compound	symmetry	case	theory	remark	result
amorphous ternary oxide containing indium and zinc in a mole ratio of 1 to 1	-	O atom (neighbours Zn at 1.89 Å (which has 4 O), Zn at 1.96 Å (4 O), In at 2.11 Å (5 O)), quenched sample no. 7, free of defects, convolved with a 1 eV broadening function, energies calibrated on the observed peak of ZnO	LAK with a full core hole on r2SCAN geometries	such values missed their lab check; a learned potential made the glass	photon energy at which the O K-edge absorption cross section first reaches 0.25 Mb 531.18 eV; O K-edge XAS intensity-weighted average energy (IWAE, 528–548 eV) 538.37 eV; O K-edge XAS peak position (1st of 4 peaks) 533.2 eV; E_peak (O K-edge XAS, 2nd of 4 peaks) 537.3 eV; O K-edge absorption peak energy (3rd of 4 peaks) 543.6 eV; photon energy of the 4th of 4 absorption maxima at the oxygen K edge 545.8 eV
wurtzite AlN	-	sulfur-sulfur pair (S_N–S_N), charge -1, spin 1/2, about Cs symmetry, nucleus: S with 4 Al at 2.21 to 2.25 Å, part of the defect, 2.25 Å from the atom with the most spin	hybrid DFT (HSE06)	the isotropic part lacks core polarization	smallest-magnitude principal value of the ³³S hyperfine tensor 0.30 MHz; intermediate-magnitude principal value of the ³³S hyperfine tensor 0.32 MHz; largest-magnitude principal value of the ³³S hyperfine tensor 0.40 MHz
F-43m GaP containing 7.7×10²⁰ cm⁻³ of Al_Ga defects (3.12% of Ga sites)	-	periodic dopants in the neutral charge state, lattice vectors of the r2SCAN-relaxed undoped host, spin-orbit effects omitted	LAK on r2SCAN geometries	not checked against measurements	doped-to-undoped conduction band velocity ratio at the filling level for one electron per dopant, corrected for supercell band folding 1; retained spectral weight (unfolded conduction band, at the level for 1 electron/dopant) 99 %; Al-projected weight of the conduction band at the EF expected for one electron per dopant 1.2 %; percentage contribution of the replaced atom to the undoped conduction band, at the level it would fill to if each dopant gave one electron 1.9 %
reaction NiCp2* → Ni(cyclo[CCHCHCHCH])(Cp)* + H* on Ni(111)	-	-	harmonic transition-state theory on r2SCAN+rVV10//rev-vdW-DF2	the same calculation in rev-vdW-DF2 missed its lab check on barriers; an adsorbate's ring lies on the surface, and has nearly left its metal	log10 of the reverse rate coefficient in s⁻¹ per surface site at 300 °C, for unit coverages of the reacting species -10.6
F/NH-terminated β-Si3N4(0001) (6.0 F/nm², 6.0 NH/nm²)	-	etch step (*N)2SiF2 + FNO(g) → (*N)SiF3 + *N(NO) (FNO breaking the Si-N back bond; once the site has reacted with 1 HF; the site also has a dative bond to *NH2), 1.50 nm² surface cell	r2SCAN+rVV10	not checked against measurements	adsorption energy E_ads before reaction (negative = exothermic) -0.34 eV; E_rxn (product minus isolated reactants) 0.09 eV
amorphous ternary oxide containing indium and zinc in a mole ratio of 1 to 3	-	O atom (bonded to 1 In and 4 Zn; 3.30 Å from the defect) at an O vacancy with one H 2.2 Å away (charge -1; as H on metal; the missing O was bonded to 1 In and 3 Zn; the metals nearest to the vacant site are Zn at 1.6 Å, In at 1.9 Å, Zn at 2.1 Å, Zn at 2.2 Å and Zn at 3.2 Å)	DFT (r2SCAN)	not checked against measurements; a learned potential made the glass; the structure isn't a minimum in HSE06; it may ionize in a larger cell; metals trap two of the electrons, and in HSE06 such forms are almost never as stable as charge +1; without the cell's charged background, about 0.2 eV higher per unit of positive charge; with the core hole its sign may differ	initial-state O 1s core-level binding energy shift relative to the O average in the defect-free film -0.03 eV; initial-state chemical shift of the O 1s XPS binding energy from the same atom's defect-free value 0.04 eV
capacitor at V = 0 (film: wurtzite ZnO (0001), both electrodes: HfN (111) with Hf termination)	-	film with 8 cation planes, rocksalt HfN coherently strained to it, no domain walls	LDA on r2SCAN+rVV10 geometries	not checked against measurements; an interface reacted; sensitive to the k-mesh; a band edge is near the Fermi level in r2SCAN+rVV10, so carriers may spill into the film	Ez in the film (+z along the out-of-plane polarization) -0.8 MV/cm
ZrO2(-111) (monoclinic, hydroxylated, bridging OH at 4.5 nm⁻²)	-	O atom (bonded to H and P; donating an H bond to O; one of 2 alike) of intact adsorbed BuPO3H2, areal coverage of 0.75 per square nanometer	r2SCAN ΔSCF on r2SCAN+rVV10 geometries	its lab check passed, but had no case like this; at best metastable, as a reacted form is lower	O 1s binding energy (referenced to the vacuum level of the adsorbate-free surface, calibrated to one measured line) 537.33 eV; O 1s binding energy shift relative to the substrate peak 2.67 eV; O 1s CLS in the initial-state approximation, relative to the substrate peak 1.01 eV; core-hole screening contribution to the O 1s BE shift relative to the substrate signal 1.66 eV
Ge(001)-(2×1) with no spectator adsorbates around the reaction site	-	reaction CH3* + H* → CH4(g) (recombinative desorption) at neighbouring atoms of two dimers in one row (Ge-CH3 and Sn-H), 2.56 nm² surface cell	HSE06-D3(BJ)//r2SCAN+rVV10	not checked against measurements	reaction energy to the separated products 0.27 eV; reaction energy to the adsorbed products, before desorption 0.29 eV; desorption energy of the gaseous product -0.02 eV
Ta	P42/mnm, no. 136	beryllium on a lattice site, most stable of the symmetry-inequivalent sites	RPBE on r2SCAN geometries	not checked against measurements	E_sol(Be) vs. bulk Be 0.45 eV
In2O3 (Ia-3) with I on 4.17% of the O sites (1.9×10²¹ cm⁻³)	-	periodic array of neutral dopants, at the undoped r2SCAN lattice, no spin-orbit coupling	TASK on r2SCAN geometries	the same calculation in HSE06 missed its lab check	Fermi level relative to the valence band maximum 4.245 eV; blue shift of the absorption edge 1.610 eV; electron conductivity effective mass 0.473 m_e; plasma energy Ep without background dielectric screening 2.36 eV
WC	P-6m2, no. 187	substitutional lanthanum on the tungsten site, Δμi ≤ 0 and vacancy E_f ≥ 0 as the only bounds on the rich limits, no limits from other compounds	optB86b-vdW on r2SCAN geometries	not checked against measurements; may not be converged with the cell's size	dissolution energy of La from bulk La (W-rich) 6.72 eV; dissolution energy of La from bulk La (C-rich) 6.22 eV
CoFe	Pm-3m	in tension along [100], other stresses relaxed	DFT (PBEsol)	-	elastic strain energy per atom under a tensile strain of 12.5% 56.1 meV per atom; elastic strain energy per atom under a tensile strain of 13.1% 60.0 meV per atom; elastic strain energy per atom under a tensile strain of 13.8% 63.8 meV per atom; elastic strain energy per atom under a tensile strain of 15% 70.9 meV per atom
hydroxylated monoclinic HfO2(-111) surface (2.3 terminal OH/nm², 2.3 bridging OH/nm²)	-	surface Hf atom (bonded to 6 O, and to N of the adsorbate; 1.5 Å below the adsorbate-free surface's top heavy atom; one of 2 alike) beside the adsorbed product of the step O-Hf(NEtMe)3* + O → O-Hf(NEtMe)2(NMeCHMe)* + OH (earlier: Hf(NEtMe)4 binds at O-H and loses NEtMe as HNEtMe), areal coverage of 0.76 per square nanometer	r2SCAN+rVV10	the product may have lower forms	shortest Hf–O bond length 2.03 Å; maximum Hf–O bond length 2.21 Å; bond length between surface Hf and adsorbate N 2.38 Å
loss of one Cl atom from adsorbed RuCl2(CO)3 to the Ru(0001) surface, leaving RuCl(CO)3* and Cl*, at a silicon precoverage of 11.8 atoms per nm²	-	surface cell area 1.02 nm²	r2SCAN+rVV10//rev-vdW-DF2	the same calculation in rev-vdW-DF2 missed its lab check on clean surfaces' barriers; the surface itself rearranges; an adsorbed state may be short-lived; it may split as it lands; the layer has a lower arrangement that the search missed; an earlier saddle may be higher	barrier height from the adsorbed reactant to the transition state 0.09 eV
a-In–Ga–Zn–O with cation ratio In:Ga:Zn = 1:1:4	-	O atom (bonded to 2 Ga and 1 Zn; 2.78 Å from the defect) at interstitial H (charge -1; as a hydroxyl; nearest metals Zn at 2.3 Å, Zn at 2.5 Å, Zn at 2.5 Å, Zn at 2.6 Å and Ga at 2.9 Å)	LAK on r2SCAN geometries	such values missed their lab check; a learned potential made the glass; it may ionize in a larger cell; metals trap two of the electrons, and in HSE06 such forms are almost never as stable as charge +1; includes a lasting rearrangement of the glass	electric quadrupole coupling constant C_Q of the O-17 nucleus 5.10 MHz
Si(100)-(2×1):H,OH with one of each on every dimer and all OH along the same edge of the row	-	surface Si atom (bonded to 3 Si, and to Si of the adsorbate; 1.6 Å below the adsorbate-free surface's top heavy atom) beside reacted SiF2 (turned into F2HOSi (with OH from the slab, on Si)), areal coverage of 0.85 per square nanometer	r2SCAN+rVV10	the surface is metastable, as it has a lower form; other products may be lower	minimum Si–Si bond length 2.35 Å; longest Si–Si bond length 2.40 Å; length of the Si–Si bond to the adsorbate 2.31 Å
Sb2Te3	-	recoil event initiated on the tellurium sublattice, tetradymite structure, PKA bonded to 6 Sb, 140-atom supercell at 0 K, r2SCAN+rVV10 lattice constants, recoil direction [0.07 -1 0.93 0.13], 47° off the nearest bond direction, impact parameter 1.9 Å to the Te atom 4.0 Å ahead, single trajectory at a PKA energy of 13.1 eV	DFT (r2SCAN)	not checked against measurements	E_stored (relaxed defect configuration) 4.33 eV
α-cristobalite SiO2(101) with 4.9 Q³ silanols/nm²	-	O atom (in C2H6GaO3; bonded to O and Ga; accepting an H bond from O) of the adsorbed product of the step O-GaMe2* + O3 → O-GaMe(OOOMe)* (earlier: GaMe3 binds at O-H and loses Me as CH4), areal coverage of 0.61 per square nanometer	HSE06 ΔSCF on r2SCAN+rVV10 geometries	not checked against measurements; the product may have lower forms	O 1s binding energy shift relative to O bonded to O in gas-phase O3 -3.88 eV
the fourth transition state in the aqueous cleavage of the Si-Si bond of SiF3-SiH2PH2 (a cluster model of phosphorus-doped silicon) by HF2⁻	-	3 further explicit waters, etchant at 1 mol/L, associative path; at this point: 2 H transfers	B3LYP-D4/C-PCM	-	interatomic distance r(Si-Si) for the bond to the departing group 5.356 Å; imaginary-mode frequency νi (magnitude) 652 1/cm
Ga vacancy point defect near the junction of GaN(0001) and Al0.5Ga0.5N lattice-coherent with it in the plane	-	depth 3.6 Å in GaN, interface 1 = Ga-polar (0001) GaN meeting Al0.5Ga0.5N, 4 N nearest neighbours	TASK	one site in one model; the defect moves or rebonds away from this site; includes a wider rearrangement of the stack; the same calculation in HSE06 missed its lab check	effective U for charge state +3 0.85 eV
C54 TiSi2 with Zn substituted on Ti sites at the (131) twin boundary	-	lowest-energy site, 0.73 nm² per solute atom, axes labelled so a < b < c	DFT (r2SCAN)	-	distance between the zinc solute and its closest silicon neighbor 2.49 Å; distance between the zinc solute and its closest titanium neighbor 2.87 Å; Bader charge of the Zn solute 0.20 e; Zn solute Voronoi volume 14.5 Å^3
CCCHC(C)O* → CHCC* + CCO* on the Al/Cu-terminated η2-CuAl(001) surface, indexed with b < c < a	-	-	harmonic transition-state theory on rev-vdW-DF2	this method missed its lab check on barriers; the surface itself rearranges; a much lower path may exist	log10 of the forward rate constant in s⁻¹ at 200 °C -1.4; log10 of the forward rate constant in s⁻¹ at 300 °C 1.3; log10 of the forward rate constant in s⁻¹ at 400 °C 3.3
aqueous [Ru(HO2)3(H2O)3]⁺	-	distorted octahedral, singlet, ligand bound by 3 O, protonated at O ×3; ligand, in any protonation state: peroxide	ωB97M-V/SMD//B3LYP-D4 with no outer waters	a structure keeps a stray imaginary mode	q_IAO(Ru) 1.46 e; mean IAO partial charge per coordinated HO2 -0.33 e; average intrinsic atomic orbital (IAO) charge per coordinated water molecule 0.18 e; most positive IAO partial charge among the hydrogen atoms 0.445 e